1. rutile TiO2, Ti-site Pt, charge -1, spin 1/2, about D2h symmetry, nucleus: Pt with 6 O at 2.02 to 2.08 Å, part of the defect and with the most spin: PBEsol on HSE06 geometries (remark: transition-metal guests' couplings missed their lab check; much of the isotropic part may be the PAW potential's error; the orbital term is left out, and may be large) A_iso(¹⁹⁵Pt) -170 MHz